| formula | system | method | remark | result |
|---|---|---|---|---|
| amorphous In-Ga-Zn oxide (In:Ga:Zn = 5:1:3) | In atom (bonded to 5 O and 1 H; to 6 O without the defect; 2.24 Å from the defect) at an O vacancy holding one H (charge +1; as H on metal; the missing O was bonded to 3 In and 1 Zn; nearest metals Zn at 1.9 Å, In at 2.1 Å, In at 2.2 Å, In at 2.8 Å and Zn at 3.0 Å) | DFT-r2SCAN | not checked against measurements; a learned potential made the glass; without the cell's charged background, about 0.2 eV higher per unit of positive charge; with the core hole its sign may differ | initial-state chemical shift of the In 1s binding energy from its mean in the defect-free film -0.10 eV; In 1s binding energy shift without final-state effects, relative to the same atom in the absence of the defect 0.31 eV |
| clean (-111) surface of monoclinic HfO2 | one impact of a neutral 25 eV C atom, 0 K slab, normal-incidence trajectory whose line lies 0.80 Å from O 1.2 Å under the top and 1.59 Å from Hf 1.2 Å under the top | r2SCAN molecular dynamics | the total energy wasn't well conserved; one trajectory, not a mean | final Ek(remaining atoms) at t = 232 fs 10.47 eV; ΔPE at the last time step (232 fs) 10.43 eV; energy dissipated by the damping representing the surrounding solid by the end of the 232 fs run 4.63 eV |
| hydroxylated monoclinic ZrO2(001) surface (7.5 bridging OH/nm²) | surface O atom (bonded to H and 2 Zr, and to Zr of the adsorbate; level with the adsorbate-free surface's top heavy atom) beside the adsorbed product of the step O-H* + Zr(NMe2)4 → O-Zr(NMe2)3* + HNMe2, surface coverage 0.93 nm⁻² | r2SCAN+rVV10 | the product may have lower forms | bonded O–H distance 0.96 Å; minimum O–Zr bond length 2.18 Å; longest O–Zr bond length 2.38 Å; surface–adsorbate O–Zr bond length 2.23 Å |
| reaction AlH(CH3)2* → AlH(CH3)* + CH3* on Al/Ni-terminated NiAl(110) precovered with 1.2 iPr-amd per nm² | 1.64 nm² cell, iPr-amd: N,N'-diisopropylacetamidinate | rev-vdW-DF2 | this method missed its lab check on clean surfaces' barriers | forward activation barrier from the adsorbed reactant 0.45 eV; reverse activation energy relative to the separately adsorbed products 0.21 eV; energy of the activated complex relative to the reactant in the gas phase -1.28 eV |